monoclinic CoNiAl2 [#4], (001) surface plane, 13.7 Å thick layer by PBE (remark: doubtful: it includes the strain energy of another functional's geometry) -> γ_surf 2.4 J m-2
CuPt-ordered In2PAs [R3m], (11-20) surface, 8.4 Å film by PBE+D4 -> calculated VBM–CBM gap 1.1 eV